When CsRbPdHgI6 in I-4m2, #119 is calculated with LDA (remark: doubtful: it includes the strain energy of another functional's geometry), the alloy formation enthalpy from the I4/mmm parent compounds Cs2PdHgI6 and Rb2PdHgI6 is -4.401 meV atom⁻¹.